{"formula": "Mn-doped SiGe (F-43m, 7.3×10²⁰ cm⁻³, 3.12% of Ge sites substituted)", "case": "ordered-alloy model without spin-orbit coupling, periodic arrangement of neutral dopant atoms, undoped bulk r2SCAN cell dimensions", "xc": "LAK on r²SCAN geometries", "remark": "not checked against measurements; its carriers are neither clearly free nor bound; the valence band edge is ill-defined", "calculated mean energy of the lowest majority-spin impurity band in the gap above the valence band edge [eV]": 0.06, "calculated lower edge of the lowest majority-spin in-gap impurity band relative to the VBM [eV]": -0.15, "calculated E_top − E_VBM of the lowest majority-spin in-gap impurity band [eV]": 0.65, "filling of the lowest majority-spin dopant-induced band inside the gap [%]": 90, "Mn weight of the lowest majority-spin impurity band in the band gap [%]": 31, "Mn-neighbor weight of the lowest impurity band in the majority-spin gap [%]": 25}